DFT results

TiW2CuCo8 (P3m1) by r2SCAN meta-GGA → electronic DOS in a window of about ±0.4 eV centered on the Fermi energy 0.995 states/eV per atom, spin polarisation of the electronic states near the Fermi level -37.79 %, maximum site-projected spin moment 1.750 Bohr magnetons
TiNb3Co7Cu (R3m), -4.5% uniaxial strain along [11-20] by AM05 → electronic DOS in a window of about ±0.4 eV centered on the Fermi energy 1.403 states/eV per atom
MnTiVSe4 (Cm), spins parallel by r2SCAN meta-GGA (remark: doubtful: the run may have ended in a false, metastable or unconverged electronic or spin state) → electronic DOS in a window of about ±0.4 eV centered on the Fermi energy 0.615 states/eV per atom, spin polarisation of the electronic states near the Fermi level 12.24 %
NbRu4Al3 (P4/mmm) by r²SCAN-L → electronic DOS in a window of about ±0.4 eV centered on the Fermi energy 0.561 states/eV per atom